Calculated properties

alpha-ThSi2-type LaGe2 by DFT-r2SCAN => lowest Γ-point phonon frequency excluding acoustic modes (imaginary reported as negative) 59.57 cm^-1
MgPtPdSi (space group F-43m) by DFT-PBEsol => θD from the mean sound velocity 221.8 K